Simulation summary

At the DFT-PBEsol level, a Pt dopant on a Ge site (Pt_Ge) in copper germanium sulfide (Cu2GeS3) (Imm2) (1 out of 5) shows a DOS within ~0.4 eV of E_F of 0.269 states/eV per atom. According to HISS, the (110) Nb5Mn surface (P4/mmm) (9.0 Å slab) (remark: doubtful: it includes the strain energy of another functional's geometry) has a surface energy per unit area of 2.64 J m-2. At the DFT-PBEsol level, the (11-20) NaLiZnTe2 surface (P3m1) (13.3 Å slab) shows a surface energy per unit area of 0.29 J m-2. At the TASK level, a Ni dopant on an Al site (Ni_Al) in titanite-type CaAlSiO4F (1 out of 6) shows a total spin moment per cell of 3.01 μ_B and a maximum local spin moment of 2.084 μ_B. At the vdW-DF2 level, a neutral vacant Ba site (Va_Ba) in BaAg3Te3 (R-3) (28-site supercell) shows a DOS within ~0.4 eV of E_F of 0.756 states/eV per atom. At the DFT-r2SCAN level, a neutral Cr vacancy (site 1 of 4) in HfTa2Cr8Al (P3m1) (36-atom cell) shows a mean radial shift ⟨Δr⟩ of the defect's first neighbours (negative if inward) of -0.039 Å and a maximum host-atom displacement of 0.072 Å. According to r2SCAN+rVV10, a Nb dopant on a Ru site (Nb_Ru) in Sr3CoRuO6 (R-3c) (1 out of 4) has a ΔE_sub of -5.54 eV. According to DFT-PBEsol, the (110) Co3In2O8 surface (C2/m) (9.9 Å slab) has a surface energy per unit area of 1.36 J m-2.